Calculated properties

We ran r2SCAN+rVV10 on OsCuCl6 in C2/m (at 300 K) and found that its median group velocity of heat-carrying phonons along the direction of lowest thermal conductivity is 1.1 km s⁻¹ and its κ-weighted median phonon lifetime for transport along the least conductive direction is 11 ps.